Computed values

4H-carborundum (space group P6$_{3}$mc), Be-H pair (Be$_\text{Si}$–H$_\text{i}$), 4H polytype, charge 0, spin 1/2, on the quasi-cubic site of Si, about C1 symmetry, nucleus: Si with 4 C at 1.87 to 1.92 Å, 1.87 Å from the atom with the most spin
functional: DD-PBE0 on HSE06 geometries
remark: the isotropic part lacks core polarization
²⁹Si a$_{iso}$: 19.2 MHz
anisotropic ²⁹Si hyperfine constant b (A∥ = a + 2b): -1.44 MHz

diamond cubic elemental silicon (space group Fd-3m), Te-Te pair (Te$_\text{Si}$–Te$_\text{Si}$), charge +1, spin 1/2, about C3v symmetry, nucleus: Si with 3 Si at 2.33 to 2.35 Å and 1 Te at 2.57 Å, 4.88 Å from the atom with the most spin, mean of 3 alike
functional: DD-PBE0 on HSE06 geometries
remark: probably depends on the cell's size; the isotropic part lacks core polarization
²⁹Si a$_{iso}$: -1.91 MHz
anisotropic ²⁹Si hyperfine constant b (A∥ = a + 2b): -0.88 MHz